ordered TiSe0.5S0.5 (space group P-3m1); r2SCAN+rVV10; calculated energy band gap 0.00 eV
arsenopyrite-type rhodium diantimonide, under uniaxial strain of +1.2% in the [100] direction; r2SCAN meta-GGA; calculated energy band gap 0.00 eV
Rh5Ge (space group C2/m), under an applied pressure of 3 GPa; rSCAN; calculated energy band gap 0.00 eV
GaBPAs (space group Pmm2); M06-HF; calculated energy band gap 5.04 eV